| formula | symmetry | theory | Psp [μC/cm²] | upper bound on the polarization switching barrier [meV/atom] | upper bound on the polar well depth [meV/atom] | intrinsic coercive field Ec (upper bound) [MV/cm] | energy of the nonpolar reference structure relative to the polar phase [meV/atom] |
|---|---|---|---|---|---|---|---|
| rhombohedral magnesium zinc tungsten oxide (MgZn₂WO₆) | R3 | r2SCAN meta-GGA | 57.1 | 9.3 | 9.3 | 3.8 | 9.3 |
| BaNbO2N | P4mm | r2SCAN meta-GGA | 93.9 | 63.0 | 63.0 | 12.3 | 63.0 |